Q: What does DFT-r2SCAN give for CoSbTe (space group Pmn21) (on the lattice of IrSbTe)?
A: The density of electronic states g(E) within roughly 0.2 eV on either side of the Fermi level is 0.227 states/eV per atom.